Calculated properties

At the rev-vdW-DF2 level, CH2CHCCH adsorbed on the Mo(321) surface shows a shortest interfacial C–Mo bond, adsorbate C to surface Mo of 2.17 angstrom, a shortest interfacial H–Mo bond, adsorbate H to surface Mo of 2.12 angstrom, a longest C–H bond in the adsorbed species of 1.14 angstrom and a max. C-C bond length (adsorbate) of 1.46 angstrom.